Simulation summary

According to RPBE-D3//r2SCAN+rVV10, Ti(OiPr)4 adsorbed on bare InP(110) (intact molecule, surface coverage 0.51 nm^-2) (remark: the same calculation in r2SCAN+rVV10 missed its lab check) has a ΔE_ads (negative means binding) of -1.39 eV.
At the HSE06 on r2SCAN+rVV10 geometries level, a freestanding Hf₀.₅Zr₀.₅O₂ membrane with (100) faces and 3 cation layers, derived from the monoclinic P21/c polymorph (plane-by-plane Hf/Zr ordering, uncovered surfaces) (remark: not checked against measurements; it may have no barrier to the lower form; only metastable) shows a surface energy σ (mean of both faces) of 2.07 J/m2, an E_rel (reference: bulk monoclinic P21/c) of 1181.0 meV per cation and an abs(E_vac(top face) − E_vac(bottom face)) of 1.21 eV.
At the DFT (PBEsol) level, rocksalt MgO with 1 Mg replaced by Be in a supercell of 16 formula units (film of Cm symmetry, (111) orientation, epitaxially clamped to VN) (remark: not checked against measurements) shows a calculated E_gap of 4.84 eV.
At the ωB97M-V//ωB97X-D3(BJ) level, the gas-phase dissociative electron attachment e⁻ + Ta(SiCl3)Cl4 → TaCl4 + SiCl3⁻ (remark: not checked against measurements) shows a thermodynamic threshold energy at 0 K of -1.10 eV.
At the B2GP-PLYP-D3(BJ)//ωB97X-D3(BJ) level, gaseous WOCl3⁻ (triplet, anion of: trichlorooxotungsten) (remark: the singlet is spin-contaminated, so the true gap is probably about twice this) shows a singlet energy relative to the triplet (without ZPE) of 0.27 eV.
At the rev-vdW-DF2//r2SCAN+rVV10 level, the reaction O-H* + Mo(NtBu)2(NMe2)2 → O-Mo(NtBu)(NHtBu)(NMe2)2* (Mo(NtBu)2(NMe2)2 = bis(tert-butylimido)bis(dimethylamido)molybdenum) on OH-terminated amorphous SiO₂ (4.1 OH nm⁻²) (1.45 nm² supercell) (remark: not checked against measurements; one patch of a glass that a learned potential made; the reference surface relaxed to a lower form; the slab has a lower form) shows a reaction energy from the separated reactants to the adsorbed products of -1.54 eV.
At the ωB97M-V//ωB97X-D3(BJ) level, the gas-phase dissociative ionization e⁻ + MgEtCl → MgEt + Cl⁺ + 2 e⁻ (remark: not checked against measurements) shows a thermodynamic threshold energy at 0 K of 17.92 eV.
According to B2GP-PLYP-D3(BJ)//ωB97X-D3(BJ), gaseous NH2Br (name: bromoamine) has a vertical ionisation energy (VIE) of 9.95 eV.